Calculated properties

Compound, Space group, System, Method, Remark, Isotropic ¹¹⁵In hyperfine coupling a [MHz], Axial ¹¹⁵In hyperfine coupling b (A∥ = a + 2b) [MHz]
bixbyite indium oxide, No. 206, "substitutional Zn on the In site paired with substitutional N on the O site (Zn_In–N_O), charge +3, spin 1/2, on the In site with 6 O at a mean 2.19 Å, about C1 symmetry, nucleus: In with 5 O at 2.07 to 2.17 Å, 3.69 Å from the atom with the most spin", PBEsol on HSE06 geometries, the isotropic part lacks core polarization, -3.30, 0.60
zinc blende indium phosphide, -, "H in an interstitial position paired with a missing P atom (H_i–v_P), charge +1, spin 1/2, about Cs symmetry, nucleus: In with 4 P at 2.56 to 2.57 Å, 4.26 Å from the atom with the most spin", HSE06, this charge is never the stable one; the isotropic part lacks core polarization, 116, 5.98